DFT results

Q: What does SevenNet-l3i5 (machine-learned potential) give for tetragonal LiAg₄Cl₅ [I4/m, tetragonal]?
A: The Voigt–Reuss–Hill shear modulus is 7.46 GPa, the E_VRH is 21.00 GPa, the elastic stiffness coefficient c11 is 43.20 GPa, the elastic stiffness coefficient c12 is 30.20 GPa, the elastic stiffness coefficient c13 is 36.92 GPa and the elastic stiffness coefficient c33 is 56.83 GPa.